First-principles data

Task: estimate the rigid-ion Morse (force field) result for Zn2Mg3O5 in C2/m, monoclinic (under uniaxial strain of -3% in the [001] direction).
Answer: energy relative to the unstrained cell 7.207 meV/atom and uniaxial stress, positive in tension -8.088 GPa

Q: What does DFT-PBE give for Sn2LaKO6 in P4/mmm, tetragonal?
A: The volume is 13.8 Å³ per atom.

Q: What does DFT-PBE give for cubic perovskite NiKF3 ((001)-plane biaxial strain: +1.5%, cell clamped out of plane) (remark: not the ground state)?
A: The net moment is 0.40 μB per atom.

Experimentally, unstrained SnZnCu2S4 (I-4) has a = 5.411, c = 10.831 Å (powder, XRD). Experimentally, unstrained SnZnCu2S4 (tetragonal, I-4) has a density of 4.49 g/cm³.
Q: What does DFT-PBEsol give for SnZnCu2S4 in I-4, tetragonal (under uniaxial strain of -2.25% in the [001] direction)?
A: The lattice constant a is 5.424 Å, the lattice constant c is 10.52 Å, the density is 4.715 g/cm³, the mean distance to the nearest neighbour is 2.299 Å, the shortest distance from Cu to its first shell of neighbours is 2.271 Å and the longest distance from Cu to its first shell of neighbours is 2.273 Å.

Task: estimate the DFT-PBEsol result for Nb2W in P-3m1, trigonal ((0001)-plane biaxial strain: -0.5%).
Answer: density of states within about 0.2 eV of the Fermi level 0.889 states/eV per atom, energy relative to the unstrained cell 0.330 meV/atom and mean in-plane stress, positive in tension -0.963 GPa

Q: What does DFT-PBEsol give for Ta3CN2 in Amm2, orthorhombic ((001)-plane biaxial strain: -3.6%)?
A: The volume is 11.0 Å³ per atom.

Task: estimate the PBE+D3(BJ) result for ScCaNH2 in P-6m2, hexagonal (remark: doubtful).
Answer: mean electron mass 2.39 electron masses

Task: estimate the SevenNet-0 (machine-learned potential) result for Ru4GeSi3 in R3, rhombohedral.
Answer: energy of formation -0.59 eV per atom